Simulation summary

the aqueous cleavage of the Si-N bond of Si(CH2SiH3)(OH)2-NHSiH3 (a cluster model of SiCN) by water, 3 further explicit waters, in pure water, direct path with no adduct by r2SCAN-D4/SMD//B3LYP-D4 (remark: this method missed its lab check; the change with temperature is unreliable; ωB97M-V's Si-N barriers are far below those from measured etch rates) => log10 of the pseudo-first-order Eyring rate constant per bond in s⁻¹ at 80 °C in pure water -1.3, log10 of the pseudo-first-order Eyring rate constant per bond in s⁻¹ at 160 °C in pure water -0.3
the aqueous cleavage of the Ge-H bond of Ge(GeH3)(OH)2-H (a cluster model of germanium) by HF, 3 further explicit waters, etchant at 1 mol/L, associative path by PBE0-D3(BJ)/SMD//B3LYP-D4 (remark: this method missed its lab check; the change with temperature is unreliable; ωB97M-V's barriers for Ge and SiGe are far above those from measured etch rates) => log10 of the per-bond transition state theory rate in s⁻¹ at 80 °C in 1 M etchant -5.0
HF-assisted [B(OH)3-F]⁻ + H2O reaction (B–F bond cleavage, aqueous), 3 further explicit waters, etchant at 1 mol/L, dissociative path by LC-ωPBE-D3(BJ)/SMD//B3LYP-D4 (remark: this method missed its lab check; the change with temperature is unreliable) => log10 of the per-bond transition state theory rate in s⁻¹ at 80 °C in 1 M etchant 5.2
reaction of OH⁻(aq) with the low-k SiOCH model cluster Si(CH3)2(OH)-OSi(OH)3 that cleaves the Si–O bond, 3 further explicit waters, etchant at 1 mol/L, associative path by LC-ωPBE-D3(BJ)/SMD//B3LYP-D4 (remark: this method missed its lab check; the change with temperature is unreliable) => log10 of the per-bond transition state theory rate in s⁻¹ at 80 °C in 1 M etchant 0.4
Si-H scission by OH⁻ (aq., Si(GeH3)F2-H cluster for SiGe), 3 further explicit waters, etchant at 1 mol/L, associative path by LC-ωPBE-D3(BJ)/SMD//B3LYP-D4 (remark: this method missed its lab check; the change with temperature is unreliable; another path, with a much lower barrier, may be taken instead) => log10 of the per-bond transition state theory rate in s⁻¹ at 80 °C in 1 M etchant 1.0
HF-mediated Ge–O bond scission in the GeO2 model cluster Ge(OGeH3)(OH)2-OGeH3 in water, 3 further explicit waters, etchant at 1 mol/L, associative path by PBE0-D3(BJ)/SMD//B3LYP-D4 (remark: this method missed its lab check; the change with temperature is unreliable) => log10 of the per-bond transition state theory rate in s⁻¹ at 80 °C in 1 M etchant 4.8
F⁻-promoted Si–O bond hydrolysis of the SiO2 cluster model Si(OSiH3)F2-OSiH3 in water, 3 further explicit waters, etchant at 1 mol/L, associative path by PBE0-D3(BJ)/SMD//B3LYP-D4 (remark: this method missed its lab check; the change with temperature is unreliable) => log10 of the per-bond transition state theory rate in s⁻¹ at 80 °C in 1 M etchant 4.0
aqueous cleavage of the In-O bond of In(OH)2(H2O)-OGa(OH)2(H2O) (a cluster model of an oxide of In, Ga, Zn or Sn, such as IGZO or ITO) by F⁻, 3 further explicit waters, etchant at 1 mol/L, a path on which the metal first binds the new group by ωB97M-V/C-PCM//B3LYP-D4 (remark: this method missed its lab check; the change with temperature is unreliable; the metal has fewer neighbors than in many solids, so may react far more easily than its film; the metal may hold too few waters; ωB97M-V's barriers on metals are below measured ones; forms with a further bridge, which can be much lower, were left out) => log10 of the per-bond transition state theory rate in s⁻¹ at 80 °C in 1 M etchant 7.7